Simulation summary

the reaction Zr(CH3O)* + H* → Zr* + CH3OH* on Al-terminated D023-ZrAl3(110) was studied in RPBE//rev-vdW-DF2 (remark: the saddle is only one stage's, and another may be higher; DFT didn't follow the whole path), where its barrier height from the separately adsorbed reactants equals 2.20 eV.
Within RPBE//rev-vdW-DF2, the surface reaction Co(CH₂CHCH₂)(CO)₃* + H* ⟶ Co(CO)₃* + CH₃CHCH₂* on the Co(0001) slab (remark: a ligand is bound by another atom than usual) is found to have a barrier height from the separately adsorbed reactants of 1.16 eV.